When triclinic HfLi7NaO6 (space group P1) is calculated with GGA-PBEsol, the energy of mixing from Li8HfO6 and Na8HfO6 in the R-3 structure is 37.77 meV/atom.